Computed values

With ωB97M-V//ωB97X-D3(BJ), we obtain for the reaction TiO(OH)$_2$⁺(g) → TiO(OH)(g) + OH⁺(g) (remark: not checked against measurements) a dissociation energy (T = 0 K) of 7.96 eV.

Calculations on CoCp(CO)2 adsorbed on bare α-Al2O3(0001) (coverage 0.73 per nm², intact) with r²SCAN+rVV10 yield a shortest O(adsorbate)-Al(surface) bond length of 2.00 Å, a largest-magnitude change in Co-C bond length on adsorption (signed) of -0.037 Å, a largest C-C bond length change upon adsorption of 0.037 Å and a largest-magnitude change in C-O bond length on adsorption (signed) of 0.025 Å.